{"formula": "Ca3P2F", "sg": "C2/c", "xc": "r2SCAN with spin–orbit coupling", "valence spin splitting [meV]": 0.00, "valence spin splitting coefficient α [eV Å]": 0.00, "conduction spin splitting [meV]": 0.00, "conduction spin splitting coefficient α [eV Å]": 0.00}
{"formula": "orthorhombic Li₂AgNbS₄", "sg": "Pmn2₁", "xc": "r2SCAN with spin–orbit coupling", "valence spin splitting [meV]": 17, "valence spin splitting coefficient α [eV Å]": 0.13, "conduction spin splitting [meV]": 0.00}